Simulation summary

a 4-atom Zn cluster on bare ZrN(100), lowest heaped or upright form; r2SCAN+rVV10 (remark: the program warned about an electronic state); minimum Zn-Zn interatomic distance in the cluster 2.41 angstrom; distance to the nearest surface N atom 2.19 angstrom; net Bader charge of the cluster -0.83 e; total Hirshfeld spin moment of the cluster 0.0 μ_B; adhesion energy relative to the free cluster frozen in its supported geometry (positive = bound) 3.13 eV